First-principles data

1. α-cristobalite SiO2(101) with 4.9 Q³ silanols/nm², In atom (bonded to 3 Cl, and to O of the surface) of intact adsorbed InCl3, coverage 0.61 per nm²: r2SCAN ΔSCF on r2SCAN+rVV10 geometries (remark: not checked against measurements) ΔBE(In 3d5/2) vs. gas-phase InCl3 (reference In bonded to 3 Cl) -1.45 eV, initial-state contribution to the In 3d5/2 core-level shift relative to In bonded to 3 Cl in gas-phase InCl3 -0.79 eV, final-state contribution to the In 3d5/2 core-level shift relative to In bonded to 3 Cl in gas-phase InCl3 -0.66 eV
2. gaseous tris(acetylacetonato)indium (In(acac)3), In atom (bonded to 6 O), isolated molecule: PBEsol ΔSCF on r2SCAN+rVV10 geometries (remark: its lab check passed, but lacked some of these elements) indium 3d5/2 core-electron binding energy relative to that of In bonded to 3 C in an isolated In(CH₃)₃ molecule -0.79 eV
3. bare (111)-oriented copper surface, In atom (in ClIn; bonded to Cl, and to 3 Cu of the surface) of reacted InCl3 (split into ClIn (on Cu) and 2 × Cl (on Cu)), coverage 1.14 per nm²: PBEsol ΔSCF on r2SCAN+rVV10 geometries (remark: not checked against measurements; other products may be lower) In 3d5/2 binding energy shift relative to In bonded to 3 Cl in gas-phase InCl3, with the work function of the adsorbate-free surface added -3.93 eV
4. fluorinated bixbyite In2O3(111), with 3.4 bridging F per nm², surface In atom (bonded to 5 O and F; 1.3 Å below the surface's top heavy atom; one of 3 alike): HSE06 ΔSCF on r2SCAN+rVV10 geometries (remark: its lab check passed, but had no case like this) In 3d5/2 binding energy shift relative to the substrate peak 0.30 eV
5. Ir(111), with a quarter layer of O in fcc hollows (2×2), In atom (bonded to 3 C, and to 3 Ir of the surface) of intact adsorbed InMe3, coverage 0.98 per nm²: PBEsol ΔSCF on r2SCAN+rVV10 geometries (remark: not checked against measurements; at best metastable, as a reacted form is lower) core-level In 3d5/2 binding-energy shift (relative to In bonded to 3 C in gaseous InMe3, after adding the adsorbate-free surface's work function) -2.18 eV
6. Si(100)-(2×1) with two H atoms per dimer, one at each end, In atom (in Cl3In; bonded to 3 Cl, and to Si of the surface) of reacted InCl3 (inserted into a surface Si-Si bond), coverage 0.85 per nm²: PBEsol ΔSCF on r2SCAN+rVV10 geometries (remark: not checked against measurements; other products may be lower) ΔBE(In 3d5/2) vs. gas-phase InCl3 (reference In bonded to 3 Cl) -3.67 eV
7. Mo(110) surface with a 1/2 ML (2×1) oxygen overlayer in threefold sites, In atom (in CH3In; bonded to C, and to 3 Mo of the surface) of reacted InMe3 (split into CH3In (on Mo) and 2 × CH3 (on Mo)), coverage 0.89 per nm²: r2SCAN ΔSCF on r2SCAN+rVV10 geometries (remark: not checked against measurements; other products may be lower) core-level In 3d5/2 binding-energy shift (relative to In bonded to 3 C in gaseous InMe3, after adding the adsorbate-free surface's work function) -0.81 eV, initial-state part of the In 3d5/2 shift (relative to In bonded to 3 C in gaseous InMe3, after adding the adsorbate-free surface's work function) 2.29 eV, final-state (screening) part of the In 3d5/2 shift (relative to In bonded to 3 C in gaseous InMe3, after adding the adsorbate-free surface's work function) -3.10 eV
8. bare (110) face of InP, surface In atom (bonded to 3 P, and to O of the adsorbate; 0.5 Å below the adsorbate-free surface's top heavy atom) beside intact adsorbed acetylacetone (enol), coverage 0.68 per nm²: HSE06 ΔSCF on r2SCAN+rVV10 geometries (remark: its lab check passed, but had no case like this) In 3d5/2 binding energy shift relative to the substrate peak 0.17 eV